Formula	Symmetry	Case	Theory	Remark	Electron affinity [eV]
YBiO3	R-3	(0001) surface, 9.8 Å film	DFT (r2SCAN)	-	3.32
KPb2C2O6F	#194	isolated sheet, 1-layer	rVV10	-	2.29
Hf4ZrSe8Te2	-	isolated sheet	sX-LDA	-	5.27
Cs2BaCd2Te4	C2/m	(010) surface, 9.4 Å film	DFT (r2SCAN)	-	2.46
SnI2O6F2	-	Cl substituting for O (Cl_O) (site 1 of 3) in a sheet, 1 out of 18	DFT-PBEsol	doubtful	5.40
FrRuF6	#166	(11-20) face, 4.1 Å thick	DFT-PBEsol	-	5.97
BaSrSi	#62	(1 0 0) face, 8.4 Å thick	SG4	-	1.69
Ca3Cu2O5	#71	(0 1 0) face, 7.6 Å thick	WC	-	3.92
beryllium nitride (Be3N2)	-	(10-10) surface slab, thickness ≈ 7 Å	DFT (r2SCAN)	-	1.91
RbZnInAs2	C2/m	(100) surface, 6.7 Å film	hybrid DFT (HSE06)	-	2.95
CsCuF3	P4/mbm	(101) surface, 11.7 Å film	DFT (r2SCAN)	-	5.11
RaCd2P2	#164	(11-20) face, 6.6 Å thick	DFT (r2SCAN)	-	3.08
Hf2ZrS4Te2	#12	isolated sheet, layer count 2	SCAN+rVV10	-	5.02
Na2Li2CaBi2	R-3m	(11-20) surface, 7.4 Å film	hybrid DFT (HSE06)	-	3.15
cubic Zr2C	Fd-3m	(001) surface, 9.3 Å film	hybrid DFT (HSE06)	doubtful	3.33
MnBiS2Cl	#62	(0 1 0) face, 7.7 Å thick	DFT (LDA)	not the ground state	4.29